DFT results

We ran r2SCAN meta-GGA on Sc4 Se2 Si1 (Cmcm, orthorhombic) and found that its log-log slope of magnetic moment versus volume is 2.30 and its hydrostatic bulk modulus is 83.3 GPa.
When Al1 Y6 Zn1 (I4/mmm, tetragonal) is calculated with r2SCAN meta-GGA, the log-log slope of magnetic moment versus volume is 0.30 and the hydrostatic bulk modulus is 48.6 GPa.